Simulation summary

formula; space group; case; functional; remark; result
MnFe3Pd5; C2, no. 5; -; r2SCAN; the magnetic order is undecided; net spin moment 0.7 Bohr magnetons per atom
AgGaSi3H2Br2Cl; P-1; -; r2SCAN; -; "theoretical density 3.45 g/cc; ΔE vs. competing phases 62 meV/atom; cohesive energy 3.21 eV/atom"
AgScTe2; P-3m1, no. 164; neutral Ag vacancy, under silver-rich conditions; r²SCAN+rVV10; -; formation energy -0.1 eV
Y2Co3Al9; Cmcm, no. 63; (010) facet, spin polarisation off; r2SCAN; -; work function Φ 3.4 eV